DFT results

rhombohedral SnGe4STe4 (#160) was studied in SCAN (remark: doubtful: it includes the strain energy of another functional's geometry), where its ΔEf equals -0.11 eV atom⁻¹. the rhombohedral InCu3O2 (0001) surface (#166) (13.0 Å thin film) was studied in r2SCAN meta-GGA, where its E_vac − E_CBM equals 3.97 eV. Within GGA-PBEsol, monoclinic CdZn3O4 (#6) is found to have an a of 5.370 Å, a length of lattice vector b of 3.299 Å, a lattice parameter c of 5.803 Å, a volumetric mass density of 6.017 g/cm^3, a ⟨dNN⟩ of 1.991 Å and an average distance from Cd to its 4 nearest neighbors of 2.171 Å. The (11-20) surface of Ga2PAs (P3m1) (5.9 Å film) was studied in revPBE, where its E_vac − E_VBM equals 5.28 eV. Within DFT-LDA, the orthorhombic SnPb2S3 (001) surface (#71) (12.4 Å thin film) is found to have a specific surface energy of 0.47 J m⁻². monoclinic Hf2ZrS6 (#12) was studied in PET-OMat-S+D3(BJ) (machine-learned potential), where its modulus of rigidity (Hill average) equals 28.67 GPa and its Hill-averaged Young's modulus equals 70.11 GPa. A freestanding sheet of monoclinic W2S3Se (#8) (1L nanosheet) was studied in HSE06@PBE, where its E_vac − E_VBM equals 5.72 eV. Within PBEsol+SOC, Al4Sb3N (P-43m) is found to have an electronic density of states near the Fermi level (within about 0.4 eV) of 0.346 states/eV per atom. Substitutional tin on the tantalum site (site 2 of 2) in monoclinic Ta2Nb4C3 (#8) (substituted fraction x = 1/6) was studied in DFT-LDA, where its energy of substitution equals 2.67 eV. Within rSCAN, orthorhombic Al2PAs (#31) (remark: doubtful) is found to have an electron band mass of 0.32 m_e. The (001) surface of ZrGeO4 (I41/a) (5.3 Å film) was studied in HSE06@PBE, where its E_vac − E_CBM equals 3.24 eV. Substitutional tantalum on the niobium site in orthorhombic NbN (#38) (doped with 25% tantalum and biaxially strained by -1.2% in the (10-10) plane) was studied in WC, where its electronic density of states near the Fermi level (within about 0.4 eV) equals 0.119 states/eV per atom.